Simulation summary

matlockite-type NdOCl, chlorine vacancy defect by HSE (remark: further charges may be stable; 4f levels left out) -> trap level Et − Ev (0/+1) 4.82 eV, trap depth Ec − Et (0/+1) 1.25 eV, trap level Et − Ev (−1/0) 5.34 eV, trap depth Ec − Et (−1/0) 0.73 eV
tetragonal Sr2SnO4(0 0 1) surface (P4_2/ncm), top layer 2 O, then 2 Sr, from the bulk band edges by HSE -> CBM depth below vacuum 0.76 eV
tetragonal CdBeTe2 (I-42d), aluminum atom occupying a beryllium lattice site, at the allowed chemical potentials that minimize its formation energy by r²SCAN+rVV10 with HSE06 band edges -> formation energy for EF in the middle of the band gap 0.43 eV
cubic InAl3As4 (P-43m), tin atom occupying an indium lattice site by r²SCAN with HSE06 band edges -> photoluminescence linewidth at 300 K for recombination of a valence-band hole with the defect in charge state 0 0.21 eV
monoclinic Cs2NaMnF6(1 1 -1) surface (C2/m), top layer Cs, then F by r²SCAN+U -> site-projected magnetic moment of the outermost Mn atoms 3.28 Bohr magnetons
tetragonal Ga2SiSe (I-42d), magnesium atom occupying a gallium lattice site by r²SCAN with HSE06 band edges -> trap level Et − Ev (−1/0) 0.36 eV, trap depth Ec − Et (−1/0) 1.39 eV
monoclinic C14H12CdN6O2S2 (P2_1/c) by r²SCAN+rVV10 -> exfoliation energy (E_exf) 27.1 meV/Å², layer exfoliation energy (ΔE_exf) 28 meV/atom, exfoliation energy without layer relaxation 38.2 meV/Å², monolayer ionization energy 6.36 eV
rhombohedral Ca2LaNbO6 (R3), lanthanum antisite on the niobium site by r²SCAN with HSE06 band edges (remark: further charges may be stable) -> zero-phonon transition energy for electron capture by the q = -1 defect 3.94 eV, lattice reorganization energy λ (e⁻ capture, initial q = -1) 1.24 eV, mean phonon energy ħω for electron capture at q = -1 49 meV, classical energy barrier to non-radiative electron capture by the defect in charge state -1 1.48 eV, photoluminescence peak energy for radiative recombination of a conduction-band electron with the defect in charge state -1 2.70 eV, emission bandwidth at 300 K for electron capture by a center of charge -1 0.67 eV